Computed values

[AM05] Rh2SnY (I4/mmm), In_Sn, 1 out of 8 (remark: doubtful: it includes the strain energy of another functional's geometry): substitution energy = 0.20 eV
[BLYP] N2SSnY4 (P-6m2), Se_S, 1 out of 4 (remark: doubtful: it includes the strain energy of another functional's geometry): substitution energy = 0.66 eV
[DFT-PBEsol] NNbO2Sr (P4mm), Ba_Sr, 1 out of 8: substitution energy = 0.04 eV
[rev-vdW-DF2] PtSe4Sn (P-3m1), Ga_Sn, 1 out of 4: substitution energy = -0.09 eV
[PET-OMAD-S (machine-learned potential)] Mo3ReS6Se2 (Imm2), Ta_Mo (next to 6 S), 1 out of 6 (remark: doubtful: it includes the strain energy of another functional's geometry): substitution energy = -1.84 eV
[DFT (LDA)] arsenic(II) sulfide (AsS) (P2_12_12_1), Se_S (site 1 of 2), 1 out of 16 (remark: doubtful: it includes the strain energy of another functional's geometry): substitution energy = 0.29 eV
[optB88-vdW] monoclinic yttrium sesquioxide, Se_O (site 5 of 5), 1 out of 18 (remark: doubtful: it includes the strain energy of another functional's geometry): substitution energy = 4.75 eV
[DFT-HSE06] Cr3Si-type PtTi3, Zn_Ti, 1 out of 24: substitution energy = 0.40 eV
[DFT-r2SCAN] CrCsSe2 (R-3m), Sb_Se, 1 out of 14: substitution energy = 2.54 eV
[DFT-HSE06] CaO4Tl2 (Cmcm), In_Tl, 1 out of 12: substitution energy = -2.56 eV
[DFT-HSE06] RuV8 (I4/mmm), Cr_V (next to 2 Ru and 6 V), 1 out of 24 (remark: doubtful: the cells may differ in a second way, such as a distortion that only some of them made, so their differences needn't come from the stated change): substitution energy = 1.02 eV
[PET-OMat-S (machine-learned potential)] Zr2PdS4 (I41/amd), Se substituting for S, 1 in 16 (remark: doubtful): substitution energy = 0.41 eV